DFT results

DFT-r2SCAN gives the (100) facet of Ga2SbS4 (I4/m) (d_slab = 7.2 Å) a mean density of states in a window of roughly ±0.2 eV centred on E_F of 0.694 states/eV per atom. DFT-PBEsol gives a neutral Sb antisite on the Zn site (site 1 of 2) in Zn3GeSb4 (I-42m) (32 atoms per supercell, pure elements as reference) an E_form of -0.2 eV. DFT-r2SCAN gives the (11-20) facet of Pd2Te3 (R-3m) (d_slab = 6.0 Å) a mean density of states in a window of roughly ±0.2 eV centred on E_F of 0.541 states/eV per atom. rVV10 predicts that the (100) surface of MgCdO2 (Pmmn) (9.4 Å film) has a computed direct band gap of 0.237 eV. DFT-HSE06 predicts that the (001) facet of cadmium hexafluorozirconate (Fm-3m) (d_slab = 12.7 Å) has a computed direct band gap of 7.665 eV. PBE0@PBE gives the (100) surface of Sr2HfSnO6 (I4/m) (5.7 Å film) an E_vac − E_VBM of 7.0 eV. TPSS predicts that a neutral Ti antisite on the Hf site (site 1 of 2) in SnTiHf2S8 (P3m1) (36 atoms per supercell, pure elements as reference) (remark: doubtful: it includes the strain energy of another functional's geometry) has an E_form of 0.9 eV. DFT-r2SCAN gives IrCo3Sb4P4 (P1) (remark: doubtful: the gap is so narrow that the bands may be inverted) a hole effective mass (harmonic mean over directions) of 0.380 m_e.